Simulation summary

Fe2AgAl3 (P4/mmm), (101) surface, 10.9 Å film
functional: PBEsol+DMFT
largest local d moment surviving at long times in the paramagnet: 2.183 Bohr magnetons
maximum instantaneous local moment of a d shell: 2.474 Bohr magnetons